DFT results

PBE0-D3(BJ)//ωB97X-D3(BJ) predicts that the reaction MgBr(OH)(g) + e⁻ → MgBr(g) + OH⁻(g) (remark: not checked against measurements) has a thermochemical threshold energy at 0 K of 2.77 eV.

CCSD(T)//ωB97X-D3(BJ) gives the polar dissociation of an isolated ScCl2I molecule to ScCl2⁺ and I⁻ by electron impact (remark: not checked against measurements) a thermochemical threshold energy at 0 K of 7.91 eV.

r2SCAN-D4//ωB97X-D3(BJ) gives Br-atom loss on electron ionization of gaseous GaCl2Br (products: GaCl2⁺ + Br + 2 e⁻) (remark: not checked against measurements) a thermochemical threshold energy at 0 K of 11.81 eV.

B2GP-PLYP-D3(BJ)//ωB97X-D3(BJ) predicts that the gas-phase ion-pair formation e⁻ + RhCp(C4H6) → RhCp⁻ + 1,3-C4H6⁺ + e⁻ (ligand: butadiene) (remark: not checked against measurements) has a thermochemical threshold energy at 0 K of 11.94 eV.

B2GP-PLYP-D3(BJ)//ωB97X-D3(BJ) predicts that the polar dissociation of an isolated SiHFClI molecule to SiHFCl⁺ and I⁻ by electron impact (remark: not checked against measurements) has a thermochemical threshold energy at 0 K of 8.31 eV.

ωB97M-V//ωB97X-D3(BJ) predicts that the gas-phase dissociative electron attachment e⁻ + HfH2F → HfHF⁻ + H (remark: not checked against measurements; a structure keeps a stray imaginary mode) has a thermochemical threshold energy at 0 K of 2.50 eV.

B2GP-PLYP-D3(BJ)//ωB97X-D3(BJ) predicts that the gas-phase dissociative electron attachment e⁻ + Co(CO)(NO)(NCMe) → Co(NO)(NCMe)⁻ + CO (NCMe: acetonitrile) (remark: not checked against measurements) has a thermochemical threshold energy at 0 K of 0.49 eV.

B2GP-PLYP-D3(BJ)//ωB97X-D3(BJ) predicts that the gas-phase dissociative ionization e⁻ + Mo(NtBu)2Br → Mo(NtBu)Br⁺ + NtBu + 2 e⁻ (remark: not checked against measurements; spin-contaminated) has a thermochemical threshold energy at 0 K of 12.12 eV.

B2GP-PLYP-D3(BJ)//ωB97X-D3(BJ) predicts that the gas-phase reaction e + IrF2(NH2) → NH2⁺ + IrF2 + 2e (remark: not checked against measurements) has a thermochemical threshold energy at 0 K of 13.83 eV.

B2GP-PLYP-D3(BJ)//ωB97X-D3(BJ) predicts that gas-phase negative ion formation via e⁻ + OsO2Cl2 → OsOCl2 + O⁻ (remark: not checked against measurements) has a thermochemical threshold energy at 0 K of 3.57 eV.

PBE0-D3(BJ)//ωB97X-D3(BJ) gives the gas-phase dissociative ionization e⁻ + MoMeCl3 → MoMeCl2⁺ + Cl + 2 e⁻ (remark: not checked against measurements) a thermochemical threshold energy at 0 K of 12.12 eV.

ωB97M-V//ωB97X-D3(BJ) gives the gas-phase ion-pair formation e⁻ + BH3(SMe2) → BH2(SMe2)⁺ + H⁻ + e⁻ (remark: not checked against measurements) a thermochemical threshold energy at 0 K of 9.08 eV.

PBE0-D3(BJ)//ωB97X-D3(BJ) gives the gas-phase dissociative ionization e⁻ + Se(SiMe3)2 → Se(SiMe3)⁺ + SiMe3 + 2 e⁻ (remark: not checked against measurements) a thermochemical threshold energy at 0 K of 11.86 eV.

ωB97M-V//ωB97X-D3(BJ) gives the electron-attachment-induced fragmentation of vapor-phase WI3 into WI2⁻ and neutral I (remark: not checked against measurements) a thermochemical threshold energy at 0 K of 0.59 eV.

B2GP-PLYP-D3(BJ)//ωB97X-D3(BJ) gives dissociative attachment (e + WBr → W⁻ + Br, gas phase) (remark: not checked against measurements) a thermochemical threshold energy at 0 K of 2.74 eV.

B2GP-PLYP-D3(BJ)//ωB97X-D3(BJ) predicts that the gas-phase dissociative ionization e⁻ + SnEtCl2 → SnCl2⁺ + C2H5 + 2 e⁻ (remark: not checked against measurements) has a thermochemical threshold energy at 0 K of 10.78 eV.

B2GP-PLYP-D3(BJ)//ωB97X-D3(BJ) predicts that the gas-phase dissociative electron attachment e⁻ + Rh(CO)(CNMe) → Rh(CO) + CNMe⁻ (as loosely held pieces) (CNMe: methyl isocyanide) (remark: not checked against measurements) has a thermochemical threshold energy at 0 K of 2.09 eV.

r2SCAN-D4//ωB97X-D3(BJ) gives Br-atom loss on electron ionization of gaseous AsFBr (products: AsF⁺ + Br + 2 e⁻) (remark: not checked against measurements) a thermochemical threshold energy at 0 K of 12.34 eV.

B2GP-PLYP-D3(BJ)//ωB97X-D3(BJ) predicts that the electron-attachment-induced fragmentation of vapor-phase CFBrI into CBrI⁻ and neutral F (remark: not checked against measurements) has a thermochemical threshold energy at 0 K of 2.17 eV.

B2GP-PLYP-D3(BJ)//ωB97X-D3(BJ) gives the gas-phase ion-pair formation e⁻ + C2H3Cl → C2H3⁺ + Cl⁻ + e⁻ (parent molecule: chloroethylene) (remark: not checked against measurements) a thermochemical threshold energy at 0 K of 9.03 eV.

PBE0-D3(BJ)//ωB97X-D3(BJ) gives the gas-phase dissociative electron attachment e⁻ + SiCl(NMe2) → SiCl + NMe2⁻ (remark: not checked against measurements) a thermochemical threshold energy at 0 K of 3.50 eV.

CCSD(T)//ωB97X-D3(BJ) predicts that the appearance of F⁺ from gaseous TaH2F under electron impact (co-products: TaH2 + 2 e⁻) (remark: not checked against measurements; a ground state's spin is unsure) has a thermochemical threshold energy at 0 K of 24.23 eV.

CCSD(T)//ωB97X-D3(BJ) gives the gas-phase dissociative electron attachment e⁻ + SiCl2(OiPr) → SiCl2 + OiPr⁻ (remark: not checked against measurements) a thermochemical threshold energy at 0 K of 1.34 eV.

r2SCAN-D4//ωB97X-D3(BJ) gives the appearance of F⁺ from gaseous CoOF under electron impact (co-products: CoO + 2 e⁻) (remark: not checked against measurements) a thermochemical threshold energy at 0 K of 22.73 eV.

ωB97M-V//ωB97X-D3(BJ) predicts that the gas-phase dissociative electron attachment e⁻ + RuCp(CO)2 → Ru(CO)2⁻ + Cp (remark: not checked against measurements) has a thermochemical threshold energy at 0 K of 2.98 eV.

PBE0-D3(BJ)//ωB97X-D3(BJ) gives the gas-phase dissociative ionization e⁻ + BBr3(SMe2) → BBr2(SMe2)⁺ + Br + 2 e⁻ (remark: not checked against measurements) a thermochemical threshold energy at 0 K of 9.59 eV.

r2SCAN-D4//ωB97X-D3(BJ) predicts that O-atom loss on electron ionization of gaseous GaOF (products: GaF⁺ + O + 2 e⁻) (remark: not checked against measurements) has a thermochemical threshold energy at 0 K of 13.48 eV.

r2SCAN-D4//ωB97X-D3(BJ) gives I-atom loss on electron ionization of gaseous GaClI2 (products: GaClI⁺ + I + 2 e⁻) (remark: not checked against measurements) a thermochemical threshold energy at 0 K of 10.64 eV.

ωB97M-V//ωB97X-D3(BJ) predicts that the gas-phase dissociative ionization e⁻ + BH3(SMe2) → BH3 + Me2S⁺ + 2 e⁻ (remark: not checked against measurements) has a thermochemical threshold energy at 0 K of 9.62 eV.

PBE0-D3(BJ)//ωB97X-D3(BJ) predicts that the gas-phase dissociative ionization e⁻ + HfCl(OH) → Hf(OH) + Cl⁺ + 2 e⁻ (remark: not checked against measurements; the spin-orbit correction may lower a closed shell slightly too much) has a thermochemical threshold energy at 0 K of 18.06 eV.

B2GP-PLYP-D3(BJ)//ωB97X-D3(BJ) gives the gas-phase ion-pair formation e⁻ + W(tBu)Cl5 → WCl5⁻ + tBu⁺ + e⁻ (remark: not checked against measurements) a thermochemical threshold energy at 0 K of 4.32 eV.

PBE0-D3(BJ)//ωB97X-D3(BJ) gives the gas-phase dissociative ionization e⁻ + NbMe3 → NbMe2 + CH3⁺ + 2 e⁻ (remark: not checked against measurements) a thermochemical threshold energy at 0 K of 12.71 eV.